First-principles data

Within HSE06 with r2SCAN's spin-orbit shift, the WSeS/PtTe2 vdW heterojunction is found to have a calculated band gap of PtTe2 of 0.646 eV and a calculated band gap of WSeS of 1.904 eV.
the ZrSeS/MoSe2 vdW heterojunction was studied in HSE06 with r2SCAN's spin-orbit shift, where its calculated band gap of MoSe2 equals 1.795 eV and its calculated band gap of ZrSeS equals 1.376 eV.
Within HSE06 with r2SCAN's spin-orbit shift, ZrNI on In2Se3-up (remark: unreliable, as it has next to no gap) is found to have a calculated band gap of In2Se3-up of 1.504 eV and a calculated band gap of ZrNI of 1.168 eV.
Within HSE06 with r2SCAN's spin-orbit shift, the PtS2/HfSSe vdW heterojunction is found to have a calculated band gap of HfSSe of 1.411 eV and a calculated band gap of PtS2 of 2.621 eV.